DFT results

With r²SCAN with independent particles and HSE06's gap, where absorption reaches 1 per μm, we obtain for Lu$_{2}$TeO$_{6}$ (P4$_{2}$/mnm) (remark: 0.32 eV above the gap) a photon energy at α = 1 × 10⁴ cm⁻¹ of 4.92 eV. With r²SCAN, Reuss's bound at 300 K, we obtain for ZrCoGa (P$\bar{6}$2m) a bulk modulus in the Reuss approximation at T = 300 K from the r2SCAN meta-GGA of 137.8 GPa. Calculations on Cr4SnS8 (F-43m) (temperature: 300, mass of: Sn, mass: 28.1) with Boltzmann equation in r²SCAN, with Sn's mass set to 28.1 yield an average phonon linewidth-to-frequency ratio at 300 K from the r2SCAN Boltzmann transport equation with the mass of one element modified of 0.57 %, an off-diagonal share of the phonon thermal conductivity at 300 K from r2SCAN Boltzmann transport with one atomic species assigned a different mass of 1.33 %, a 4-phonon to total scattering rate ratio τ$_{4ph}$⁻¹/τ$_{tot}$⁻¹ for heat-carrying modes with one element's mass rescaled (phonon BTE, r2SCAN, 300 K) of 4.1 % and a mean free path Λ$_{50}$ at which the normalized cumulative κ$_{lat}$ reaches 0.5 (r²SCAN BTE, one element's mass modified, T = 300 K) of 173.4 nm. With r²SCAN+rVV10, we obtain for HfZr$_{5}$N$_{3}$ (Cmmm) a hyperbolic bandwidth of 0.00 eV, a CIELAB chroma C*$_{ab}$ of 1, a perceptual lightness L* of 71, an a* (redness/greenness) of 0.00, a b* component in CIE L*a*b* color space of 1 and a lowest principal plasma energy of 2.97 eV.